DFT results

According to r2SCAN with spin–orbit coupling, RbInI2 (R-3m) has a valence spin splitting of 0.00 meV, a valence spin splitting coefficient α of 0.00 eV Å, a conduction spin splitting of 0.00 meV and a conduction spin splitting coefficient α of 0.00 eV Å.